At the ωB97M-V//ωB97X-D3(BJ) level, gaseous InH(OH2) (name: aquahydridoindium) (remark: not checked against measurements) shows an ionization energy without geometry relaxation of 7.69 eV, an AIE of 7.21 eV, an adiabatic EA with the anion optimized to a complex of weakly interacting fragments of 0.40 eV and a vertical detachment energy of the anion (weakly bound fragments) of 0.66 eV.
According to PBE0-D3(BJ)//ωB97X-D3(BJ), gaseous IrMe2 (name: dimethyliridium) (remark: not checked against measurements) has an ionization energy without geometry relaxation of 7.88 eV, an AIE of 7.82 eV and a vertical electron affinity EA_v of 0.85 eV.
At the B2GP-PLYP-D3(BJ)//ωB97X-D3(BJ) level, gaseous GeH2I (name: iodogermyl radical) (remark: not checked against measurements) shows an ionization energy without geometry relaxation of 8.38 eV, an AIE of 7.62 eV and an adiabatic electron affinity (AEA) of 2.44 eV.
At the r2SCAN-D4//ωB97X-D3(BJ) level, gaseous GaMe3(OH2) (name: aquatrimethylgallium) (remark: not checked against measurements) shows an ionization energy without geometry relaxation of 8.69 eV and an AIE of 7.69 eV.